First-principles data

Within PET-OMat-S (machine-learned potential), Zr4CN3 (P-3m1) is found to have a Voigt–Reuss–Hill shear modulus of 140.2 GPa, a Young's modulus (Voigt–Reuss–Hill average) of 348.8 GPa, an elastic tensor component C11 of 431.8 GPa, an elastic tensor component C12 of 134.5 GPa, an elastic tensor component C13 of 105.1 GPa and an elastic tensor component C33 of 490.9 GPa. ordered In0.4Ga0.6P0.8As0.2 (#160) was studied in GFN1-xTB (tight binding), where its Voigt–Reuss–Hill shear modulus equals 28.74 GPa, its Young's modulus (Voigt–Reuss–Hill average) equals 75.51 GPa, its elastic tensor component C11 equals 106.1 GPa, its elastic tensor component C12 equals 47.11 GPa, its elastic tensor component C13 equals 42.88 GPa and its elastic tensor component C33 equals 132.4 GPa. Hf2Nb2Zn (#139) was studied in PET-OMat-S (machine-learned potential), where its Voigt–Reuss–Hill shear modulus equals 41.99 GPa, its Young's modulus (Voigt–Reuss–Hill average) equals 113.1 GPa, its elastic tensor component C11 equals 182.8 GPa, its elastic tensor component C12 equals 100.4 GPa, its elastic tensor component C13 equals 95.76 GPa and its elastic tensor component C33 equals 159.3 GPa. Ta5Mo (#65) was studied in PET-MAD-S 1.6 (machine-learned potential), where its Voigt–Reuss–Hill shear modulus equals 55.04 GPa, its Young's modulus (Voigt–Reuss–Hill average) equals 147.4 GPa, its Poisson's ratio from the Hill-averaged bulk and shear moduli equals 0.339, its longitudinal acoustic velocity (polycrystalline average) equals 3.804 km s⁻¹, its S-wave velocity of the polycrystalline material equals 1.877 km s⁻¹ and its Debye temperature derived from elastic moduli equals 240.6 K. Within PET-OMat-S (machine-learned potential), CaNi2GaSi (I4mm) is found to have a Voigt–Reuss–Hill shear modulus of 30.51 GPa, a Young's modulus (Voigt–Reuss–Hill average) of 81.91 GPa, an elastic tensor component C11 of 134.8 GPa, an elastic tensor component C12 of 36.27 GPa, an elastic tensor component C13 of 81.10 GPa and an elastic tensor component C33 of 124.5 GPa. TaRuIrCo (#47) was studied in SevenNet-l3i5 (machine-learned potential), where its Voigt–Reuss–Hill shear modulus equals 67.95 GPa, its Young's modulus (Voigt–Reuss–Hill average) equals 188.2 GPa, its Poisson's ratio from the Hill-averaged bulk and shear moduli equals 0.385, its longitudinal acoustic velocity (polycrystalline average) equals 4.847 km s⁻¹, its S-wave velocity of the polycrystalline material equals 2.094 km s⁻¹ and its Debye temperature derived from elastic moduli equals 290.3 K. Cr3MnGa2 (#99) was studied in MACE-MPA-0 (machine-learned potential), where its Voigt–Reuss–Hill shear modulus equals 95.26 GPa, its Young's modulus (Voigt–Reuss–Hill average) equals 230.5 GPa, its elastic tensor component C11 equals 217.7 GPa, its elastic tensor component C12 equals 78.52 GPa, its elastic tensor component C13 equals 84.75 GPa and its elastic tensor component C33 equals 266.2 GPa. Within MACE-MPA-0 (machine-learned potential), LuZrPd2Sb2 (P-3m1) is found to have a Voigt–Reuss–Hill shear modulus of 27.92 GPa, a Young's modulus (Voigt–Reuss–Hill average) of 74.93 GPa, an elastic tensor component C11 of 189.3 GPa, an elastic tensor component C12 of 103.0 GPa, an elastic tensor component C13 of 74.56 GPa and an elastic tensor component C33 of 58.26 GPa. ordered Ga0.25Al0.75Sb0.75As0.25 (#160) was studied in MACE-MPA-0 (machine-learned potential), where its Voigt–Reuss–Hill shear modulus equals 26.17 GPa, its Young's modulus (Voigt–Reuss–Hill average) equals 67.71 GPa, its elastic tensor component C11 equals 94.20 GPa, its elastic tensor component C12 equals 36.11 GPa, its elastic tensor component C13 equals 31.88 GPa and its elastic tensor component C33 equals 104.9 GPa. Within SevenNet-0 (machine-learned potential), ordered CoSn1.5Ge0.5 (#224) is found to have a Voigt–Reuss–Hill shear modulus of 19.64 GPa, a Young's modulus (Voigt–Reuss–Hill average) of 55.37 GPa, a highest Γ-point phonon frequency of the simulation cell of 185.5 cm⁻¹, an energy of mixing ΔE_mix (reference states: CoSn2 and CoGe2, both in space group Fm-3m) of 30.73 meV per atom, a Poisson's ratio from the Hill-averaged bulk and shear moduli of 0.410 and a longitudinal acoustic velocity (polycrystalline average) of 4.019 km s⁻¹. Within SevenNet-0 (machine-learned potential), Ba2SnF6 (#71) is found to have a Voigt–Reuss–Hill shear modulus of 19.66 GPa, a Young's modulus (Voigt–Reuss–Hill average) of 53.24 GPa, a Poisson's ratio from the Hill-averaged bulk and shear moduli of 0.354, a longitudinal acoustic velocity (polycrystalline average) of 4.242 km s⁻¹, a S-wave velocity of the polycrystalline material of 2.018 km s⁻¹ and a Debye temperature derived from elastic moduli of 251.6 K. Within PET-OMat-S (machine-learned potential), ZrSc7Bi4 (I-42m) is found to have a Voigt–Reuss–Hill shear modulus of 27.53 GPa, a Young's modulus (Voigt–Reuss–Hill average) of 72.52 GPa, an elastic tensor component C11 of 122.4 GPa, an elastic tensor component C12 of 30.30 GPa, an elastic tensor component C13 of 37.03 GPa and an elastic tensor component C33 of 143.6 GPa.